r2SCAN+D3(BJ) predicts that 1T-hafnium diselenide [P-3m1] has a directional harmonic mean hole mass ⟨1/m_h*⟩⁻¹ of 0.326 m₀.